When LiCaAs in P4/nmm is calculated with MACE-MPA-0+D3(BJ) (machine-learned potential), the elastic constant C44 is 37.56 GPa, the Poisson's ratio (Hill average) is 0.211, the longitudinal speed of sound in a polycrystal is 5.296 km/s, the transverse speed of sound in a polycrystal is 3.207 km/s and the elastic Debye temperature is 389.2 K.

We ran PBEsol on NaRhS2 in P-3m1 and found that its elastic constant C44 is 28.19 GPa, its Poisson's ratio (Hill average) is 0.283, its longitudinal speed of sound in a polycrystal is 5.232 km/s, its transverse speed of sound in a polycrystal is 2.877 km/s and its elastic Debye temperature is 367.4 K.

When Sc4Bi2O in I4/mmm is calculated with MACE-MPA-0 (machine-learned potential), the elastic constant C44 is 11.07 GPa, the Poisson's ratio (Hill average) is 0.353, the longitudinal speed of sound in a polycrystal is 3.812 km/s, the transverse speed of sound in a polycrystal is 1.816 km/s and the elastic Debye temperature is 220.3 K.

We ran PET-MAD-S 1.6 (machine-learned potential) on Ru2ZnAl3 in P4/mmm and found that its elastic constant C44 is 109.1 GPa, its Poisson's ratio (Hill average) is 0.238, its longitudinal speed of sound in a polycrystal is 6.332 km/s, its transverse speed of sound in a polycrystal is 3.712 km/s and its elastic Debye temperature is 513.1 K.

We ran MACE-MPA-0 (machine-learned potential) on ZrTi2Re8Al in P3m1 and found that its elastic constant C44 is 61.44 GPa, its highest zone-centre vibration of the computed cell is 230.7 cm⁻¹, its energy of mixing from Ti3Re8Al and Zr3Re8Al in the P3m1 structure is -5.599 meV/atom, its Poisson's ratio (Hill average) is 0.369, its longitudinal speed of sound in a polycrystal is 5.208 km/s and its transverse speed of sound in a polycrystal is 2.376 km/s.

When YAg8 in I4/mmm is calculated with PET-MAD-S 1.6 (machine-learned potential), the elastic constant C44 is 36.95 GPa, the Poisson's ratio (Hill average) is 0.359, the longitudinal speed of sound in a polycrystal is 3.558 km/s, the transverse speed of sound in a polycrystal is 1.668 km/s and the elastic Debye temperature is 211.0 K.

We ran EAM (force field) on Ti4Co3Pd in R-3m and found that its elastic constant C44 is 26.20 GPa, its Poisson's ratio (Hill average) is 0.412, its longitudinal speed of sound in a polycrystal is 5.034 km/s, its transverse speed of sound in a polycrystal is 1.950 km/s and its elastic Debye temperature is 267.2 K.

We ran SevenNet-0 (machine-learned potential) on MgGdAg in P-62m (remark: not the ground state) and found that its elastic constant C44 is 19.59 GPa, its Poisson's ratio (Hill average) is 0.397, its longitudinal speed of sound in a polycrystal is 3.229 km/s, its transverse speed of sound in a polycrystal is 1.337 km/s and its elastic Debye temperature is 155.4 K.